First-principles data

We ran perturbation theory (r²SCAN) on monoclinic HfSnO$_{4}$ (#13) (temperature: 600, bands: hse06, carriers: electrons, doping: 19) and found that its electronic contribution to the dielectric constant as entered in AMSET is 4.2.